Calculated properties

With r²SCAN+rVV10, we obtain for bismuth monoiodide in P63/mmc a near-Fermi-level density of states (DOS, window half-width ≈ 0.2 eV) of 1.067 states/eV per atom, an average Fermi velocity of 4.910 10⁵ m/s and a total-energy difference E − E_C2/m of 855.3 meV atom⁻¹. Calculations on Sc2PCl3 in P4/mmm (+1.5% axial strain in the [110] direction) with revPBE yield a near-Fermi-level density of states (DOS, window half-width ≈ 0.2 eV) of 0.350 states/eV per atom, a ΔE vs. the undeformed cell of 1.465 meV atom⁻¹ and a uniaxial tensile stress (negative in compression) of 1.377 GPa. Calculations on Sn3In in Pm-3m with LDA yield a near-Fermi-level density of states (DOS, window half-width ≈ 0.2 eV) of 0.544 states/eV per atom and an average Fermi velocity of 9.246 10⁵ m/s. With PBEsol, we obtain for YRu2P2 in I4/mmm a near-Fermi-level density of states (DOS, window half-width ≈ 0.2 eV) of 0.367 states/eV per atom. With optB88-vdW, we obtain for Mg3CuO4 in Pm-3m a near-Fermi-level density of states (DOS, window half-width ≈ 0.2 eV) of 0.169 states/eV per atom. With r²SCAN+rVV10, we obtain for Zr3S2Se2Te2 in C2/m (remark: doubtful) a near-Fermi-level density of states (DOS, window half-width ≈ 0.2 eV) of 0.078 states/eV per atom. With LDA, we obtain for Ti4CdSnC2 in P-6m2 (using the Zr4CdSnC2 cell parameters) a near-Fermi-level density of states (DOS, window half-width ≈ 0.2 eV) of 0.673 states/eV per atom. Calculations on antiperovskite Sc3BIn with LDA yield a near-Fermi-level density of states (DOS, window half-width ≈ 0.2 eV) of 0.979 states/eV per atom, a modulus of rigidity (Hill average) of 56.84 GPa, an isotropic Young's modulus in the Voigt–Reuss–Hill (VRH) scheme of 140.1 GPa, an elastic constant C11 of 167.6 GPa, an elastic constant C12 of 47.00 GPa and an elastic constant C44 of 54.65 GPa.